Computed values

[PBEsol] Sc4HfN5 [Immm]: crystallographic density Dx = 6.37 g/cm^3, E_compound − E_competing phases = 6 meV/atom, Fermi-level density of states = 0.13 per eV per atom
[r2SCAN+rVV10] Sb2O(SO4)2 [P41212]: crystallographic density Dx = 4.11 g/cm^3, E_compound − E_competing phases = -4 meV/atom, atomization energy per atom = 4.33 eV/atom
[r2SCAN] Ti5TaC3 [C2/m]: crystallographic density Dx = 6.34 g/cm^3, E_compound − E_competing phases = 28 meV/atom, atomization energy per atom = 6.75 eV/atom, Fermi-level density of states = 0.53 per eV per atom
[r2SCAN] CuPt-ordered Ga2AsP [R3m]: crystallographic density Dx = 4.74 g/cm^3, E_compound − E_competing phases = 10 meV/atom, atomization energy per atom = 3.46 eV/atom
[r2SCAN] Ba6La2Ga4O15 [Cc]: crystallographic density Dx = 6.23 g/cm^3, E_compound − E_competing phases = -1 meV/atom, atomization energy per atom = 5.57 eV/atom
[r2SCAN] Mn4SiP [Pnma]: crystallographic density Dx = 6.17 g/cm^3, E_compound − E_competing phases = 11 meV/atom, atomization energy per atom = 3.93 eV/atom, Fermi-level density of states = 0.40 per eV per atom
[r2SCAN] Ba2Si5N8 [Pmn2_1]: crystallographic density Dx = 4.63 g/cm^3, E_compound − E_competing phases = -18 meV/atom, atomization energy per atom = 5.75 eV/atom
[vdW-DF3-opt2] PbSb4Te7 [P-3m1]: crystallographic density Dx = 6.70 g/cm^3, E_compound − E_competing phases = 3 meV/atom
[r2SCAN] gamma-lithium tetrathiophosphate: crystallographic density Dx = 1.90 g/cm^3, E_compound − E_competing phases = -27 meV/atom, atomization energy per atom = 3.57 eV/atom
[r2SCAN+rVV10] AgTa2Te4 [C2/m]: crystallographic density Dx = 9.27 g/cm^3, E_compound − E_competing phases = 44 meV/atom, atomization energy per atom = 4.59 eV/atom, Fermi-level density of states = 0.42 per eV per atom
[r2SCAN+rVV10] Hg3CdS4 [I-42m]: crystallographic density Dx = 6.87 g/cm^3, E_compound − E_competing phases = 35 meV/atom, atomization energy per atom = 2.33 eV/atom
[r2SCAN] Ba5Ag6 [Cmmm]: crystallographic density Dx = 5.78 g/cm^3, E_compound − E_competing phases = 10 meV/atom, atomization energy per atom = 2.75 eV/atom, Fermi-level density of states = 0.61 per eV per atom
[optB86b-vdW] Sr2Pt [R-3m]: crystallographic density Dx = 5.52 g/cm^3, E_compound − E_competing phases = 70 meV/atom, Fermi-level density of states = 0.35 per eV per atom
[r2SCAN] Ni4GaGe3 [Cm]: crystallographic density Dx = 8.21 g/cm^3, E_compound − E_competing phases = 26 meV/atom, atomization energy per atom = 4.41 eV/atom, Fermi-level density of states = 0.44 per eV per atom
[r2SCAN] Ti3NbO8 [P2/m]: crystallographic density Dx = 4.69 g/cm^3, E_compound − E_competing phases = 15 meV/atom, atomization energy per atom = 6.78 eV/atom, Fermi-level density of states = 0.39 per eV per atom
[r2SCAN] Sr3GeN3 [R-3]: crystallographic density Dx = 4.73 g/cm^3, E_compound − E_competing phases = -2 meV/atom, atomization energy per atom = 4.18 eV/atom
[PBE0] Ba15SrO4F24 [Cm]: crystallographic density Dx = 4.72 g/cm^3, E_compound − E_competing phases = 22 meV/atom
[r2SCAN] Fe5Ni [Cmmm]: crystallographic density Dx = 8.07 g/cm^3, E_compound − E_competing phases = 8 meV/atom, atomization energy per atom = 4.70 eV/atom, Fermi-level density of states = 0.53 per eV per atom
[r2SCAN] La3Sn2O [Pnma]: crystallographic density Dx = 6.01 g/cm^3, E_compound − E_competing phases = 74 meV/atom, atomization energy per atom = 5.15 eV/atom, Fermi-level density of states = 0.37 per eV per atom
[r2SCAN] BaPt [P6_3/mmc]: crystallographic density Dx = 8.91 g/cm^3, E_compound − E_competing phases = -40 meV/atom, Fermi-level density of states = 0.25 per eV per atom
[r2SCANh] Mg7Zn16BeS24 [Pm]: crystallographic density Dx = 3.41 g/cm^3, E_compound − E_competing phases = 23 meV/atom
[r2SCAN] LiIr4Al3 [Im-3m]: crystallographic density Dx = 13.65 g/cm^3, E_compound − E_competing phases = 32 meV/atom, atomization energy per atom = 5.97 eV/atom, Fermi-level density of states = 0.27 per eV per atom
[r2SCAN] Zr2Ga2AlC4 [P6_3/mmc]: crystallographic density Dx = 5.98 g/cm^3, atomization energy per atom = 6.00 eV/atom, Fermi-level density of states = 0.116 per eV per atom
[optB86b-vdW] Ba4Cu [C2/m]: crystallographic density Dx = 4.32 g/cm^3, E_compound − E_competing phases = 32 meV/atom, Fermi-level density of states = 1.28 per eV per atom
[r2SCAN+rVV10] ScTi [P-6m2], no spin: crystallographic density Dx = 3.78 g/cm^3, atomization energy per atom = 4.43 eV/atom, Fermi-level density of states = 1.383 per eV per atom
[r2SCAN+rVV10] Ag3Au2 [C2/m]: crystallographic density Dx = 13.99 g/cm^3, E_compound − E_competing phases = 3 meV/atom, atomization energy per atom = 3.49 eV/atom, Fermi-level density of states = 0.25 per eV per atom
[r2SCAN+rVV10] rutile magnesium difluoride: crystallographic density Dx = 3.21 g/cm^3, E_compound − E_competing phases = -3810 meV/atom, atomization energy per atom = 5.07 eV/atom; vs experiment: density 3.177 g/cm³ (tetragonal, single crystal, 298 K), cohesive energy 336.82 kcal/mol (single crystal, atomization enthalpy at 298.15 K)
[r2SCAN] Ho5Os2Te2 [Cmcm]: crystallographic density Dx = 9.74 g/cm^3, E_compound − E_competing phases = 125 meV/atom, Fermi-level density of states = 0.38 per eV per atom
[r2SCAN] α-aluminum(III) oxide [R-3c], spin-paired calculation: crystallographic density Dx = 3.99 g/cm^3, atomization energy per atom = 6.45 eV/atom; vs experiment: Al2O3 (hexagonal, R-3c): density 4 g/cm³; Al2O3 (α, R-3c): cohesive energy 3052 kJ/mol, or 6.326 eV per atom (0 K, from formation enthalpies)
[r2SCAN] Sc5ZrN4 [C2/m]: crystallographic density Dx = 4.37 g/cm^3, E_compound − E_competing phases = 58 meV/atom, atomization energy per atom = 6.20 eV/atom, Fermi-level density of states = 0.31 per eV per atom
[HSEsol] Ca8Y7Bi8RhSe32 [C2/m]: crystallographic density Dx = 5.64 g/cm^3, E_compound − E_competing phases = 59 meV/atom
[r2SCAN] Zr3O [R32]: crystallographic density Dx = 6.69 g/cm^3, E_compound − E_competing phases = -12 meV/atom, atomization energy per atom = 6.50 eV/atom, Fermi-level density of states = 0.37 per eV per atom